Crystal & System & Theory & Remark & Effective correlation energy U (charge +1) [eV] \\
\hline
near-interfacial V_O center in the SiO$_2$ (amorphous)/β-Ga$_2$O$_3$($\bar{2}$01) stack & site 3.0 Å inside β-Ga$_2$O$_3$, measured from interface 2, coordinated by 4 Ga & TASK & one site in one model; includes a wider rearrangement of the stack; not converged with the cell's size; the same calculation in HSE06 missed its lab check & -2.14 \\